DFT results

| crystal | case | functional | remark | result |
|---|---|---|---|---|
| glassy As2Se3 | reaction As-Se + H2O → As-OH + H-Se of one molecule with one As-Se bond, attack on As bonded to 3 Se, cleaving one typical 2.5 Å bond to Se that bridges 2 As at 88° | PBE0-D3(BJ) on r2SCAN+rVV10 geometries | a learned potential made the glass; the attacked bond doesn't fully break | theoretical gap of the cell at Γ (at the transition state) 2.57 eV; theoretical gap of the cell at Γ (in the product) 2.60 eV |
| low quartz (SiO2) | C atom occupying a Si lattice site adjacent to a Ge atom occupying a Si lattice site, defect charge -1, electron spin 1/2, point symmetry ~C1 | r2SCAN on HSE06 geometries | this charge is never the stable one | net spin on all the C atoms 0.00 electrons; net spin on all the Ge atoms 0.46 electrons; net spin on all the O atoms 0.53 electrons; net spin on all the Si atoms 0.02 electrons |